Q: What does DFT (r2SCAN) give for tetragonal AgIr$_7$ (space group #123) (-1.5% biaxial strain in the (110) plane) (remark: without LO-TO splitting)?
A: The highest-frequency Γ mode without LO–TO splitting is 215 cm^-1.

Q: What does PET-OMAD-S (machine-learned potential) give for trigonal Cd$_2$HgZnTe$_4$ (space group #156) (remark: without LO-TO splitting)?
A: The highest-frequency Γ mode without LO–TO splitting is 179 cm^-1.

Q: What does DFT-PBEsol give for hcp Ru (space group P63/mmc) (remark: without LO-TO splitting)?
A: The highest-frequency Γ mode without LO–TO splitting is 267 cm^-1.

Task: estimate the HSE12 result for tetragonal BaMg$_4$Ga$_2$Si (space group #123) (remark: without LO-TO splitting).
Answer: highest-frequency Γ mode without LO–TO splitting 287 cm^-1

Q: What does DFT (LDA) give for orthorhombic Cd$_2$STe (space group #31) (remark: without LO-TO splitting)?
A: The highest-frequency Γ mode without LO–TO splitting is 298 cm^-1.

Q: What does DFT (r2SCAN) give for rhombohedral ScZn$_3$InO$_6$ (space group #160) (remark: without LO-TO splitting)?
A: The highest-frequency Γ mode without LO–TO splitting is 675 cm^-1.

Task: estimate the PET-OMat-S (machine-learned potential) result for Sc2NiZn (space group Fm-3m) (remark: without LO-TO splitting).
Answer: highest-frequency Γ mode without LO–TO splitting 230 cm^-1

Task: estimate the PET-OMat-S (machine-learned potential) result for orthorhombic TiMo$_2$Ga$_9$ (space group #69) (on the lattice of TiMo2Al9) (remark: without LO-TO splitting).
Answer: highest-frequency Γ mode without LO–TO splitting 255 cm^-1